{"compound": "LiTlGeF6", "space_group": "#149", "method": "LDA", "electron effective mass [m₀]": 0.55}
{"compound": "CaMg2PAs", "space_group": "#156", "method": "PBEsol", "electron effective mass [m₀]": 0.38}
{"compound": "InGa5Sb4As2", "space_group": "#1", "method": "HSE06", "electron effective mass [m₀]": 0.03}
{"compound": "YAlCO", "space_group": "P63mc", "method": "HSE06", "electron effective mass [m₀]": 0.47}
{"compound": "Ca2ZnSSe2", "space_group": "#36", "method": "r2SCAN", "remark": "doubtful", "electron effective mass [m₀]": 0.87}
{"compound": "Sr3PbTe4", "space_group": "#47", "method": "rev-vdW-DF2", "electron effective mass [m₀]": 0.17}
{"compound": "RbYSTe", "space_group": "#160", "method": "r2SCAN", "electron effective mass [m₀]": 0.55}
{"compound": "CsMgAgO2", "space_group": "Cmme", "method": "r2SCAN", "electron effective mass [m₀]": 0.71}
{"compound": "Na2YAgI6", "space_group": "#146", "method": "PBEsol", "electron effective mass [m₀]": 1.17}
{"compound": "CsBe4P2As", "space_group": "P4/mmm", "method": "r2SCAN", "electron effective mass [m₀]": 0.36}
{"compound": "BeInAlSe2S2", "space_group": "#5", "method": "LDA", "electron effective mass [m₀]": 0.22}
{"compound": "AlGa2PAs2", "space_group": "#119", "method": "r2SCAN", "remark": "doubtful", "electron effective mass [m₀]": 0.33}